{"compound": "silicon vacancy (V_Si) near the interface of SiO2 with (110)-oriented Si0.75Ge0.25 coherently strained to silicon", "system": "8.7 Å into the Si0.75Ge0.25 from interface 1, at a site bonded to 4 Si", "method": "HISS", "remark": "one site in one model; shallow levels aren't counted; a nearby site is lower; a lower state of another sort isn't counted", "thermodynamically stable charge state for EF at the Si0.75Ge0.25 valence band maximum [e]": 1, "thermodynamically stable charge state at EF = E_CBM in Si0.75Ge0.25 [e]": -2}
{"compound": "S on Si's site near the interface of pseudomorphic Si0.75Ge0.25 on Si(001)", "system": "2.1 Å into the Si from interface 1, at a site bonded to 4 Si", "method": "r2SCAN", "remark": "one site in one model; shallow levels aren't counted", "thermodynamically stable charge state for EF at the Si0.75Ge0.25 valence band maximum [e]": 1, "thermodynamically stable charge state at EF = E_CBM in Si0.75Ge0.25 [e]": 0.00}